An O atom (bonded to 2 In and 1 Zn; 3.45 Å from the defect) at an O vacancy holding one H (charge -1; as H on metal; the missing O was bonded to 3 In and 1 Ga; nearest metals Zn at 1.4 Å, In at 1.8 Å, In at 2.3 Å, Ga at 3.0 Å and Ga at 3.5 Å) in amorphous InGaZnO4 with a low mass density of 5.53 g cm⁻³ was studied in LAK on r2SCAN geometries (remark: such values missed their lab check; a learned potential made the glass; metals trap two of the electrons, and in HSE06 such forms are almost never as stable as charge +1; includes a lasting rearrangement of the glass), where its ¹⁷O quadrupolar coupling constant C_Q equals 4.19 MHz.